Simulation summary

ωB97X-D3(BJ) run on the transition state of the gas-phase ligand exchange MoO2I2 + Al(N(CH3)2)3 → MoO2(N(CH3)2)I + Al(N(CH3)2)2I, singlet path, step 1 of 2 finished: Al–I distance (bond formed in the reaction) = 3.55 Å, Mayer bond order for the aluminum–iodine bond established in the course of the reaction = 0.04